SevenNet-l3i5 (machine-learned potential) predicts that MnFe7 (space group Fm-3m) has a formation energy of 0.02 eV/atom.

N12 predicts that Rb2PbCl4 (space group C2/m) (remark: doubtful: it relaxed to a cell whose proportions differ from the given one's by over 8%) has a formation energy of -1.57 eV/atom.

AM05 gives BaMg2AsBi (space group Cm) (Cm-ordered, unlike-pair fraction 61%) (remark: doubtful: it includes the strain energy of another functional's geometry) a formation energy of -0.73 eV/atom.

DFT (r2SCAN) predicts that CaCo2Ge2 (space group I4/mmm) has a formation energy of -0.41 eV/atom.

hybrid DFT (HSE06) gives MgPd4Zn3 (space group P4/mmm) a formation energy of -0.77 eV/atom.

RPA@r2SCAN gives PtZn7 (space group Fm-3m) a formation energy of -0.18 eV/atom.

DFT (r2SCAN) predicts that Co3Cu2AgIn2 (space group R3m) has a formation energy of 0.24 eV/atom.

MACE-MPA-0 (machine-learned potential) gives Ba4Zr3S10 (space group I4/mmm) a formation energy of -1.84 eV/atom.

DFT (r2SCAN) predicts that LaLi3Al2 (space group P6/mmm) has a formation energy of -0.11 eV/atom.

DFT (PBEsol) predicts that YCrFeCoC (space group Pmmm) has a formation energy of 0.00 eV/atom.

BEEF-vdW gives Sn2Cd3Hg3Se2Te6 (space group P1) (remark: doubtful: it includes the strain energy of another functional's geometry) a formation energy of -0.20 eV/atom.

DFT (PBEsol) predicts that AgCd2GaSe4 (space group Pm) has a formation energy of -0.42 eV/atom.

RPA@r2SCAN gives KNa2VO4 (space group I-42m) a formation energy of -2.30 eV/atom.

SevenNet-0 (machine-learned potential) predicts that Ba4PbO5 (space group I4) has a formation energy of -2.28 eV/atom.

When PuS (Fm-3m) is measured, the formation enthalpy is -105 kcal/mol (298 K). DFT (PBEsol) predicts that PuS (space group Pm-3m) has a formation energy of -1.68 eV/atom.

WC gives Au2HgSiS3Se (space group Cm) (remark: doubtful: it includes the strain energy of another functional's geometry) a formation energy of -0.21 eV/atom.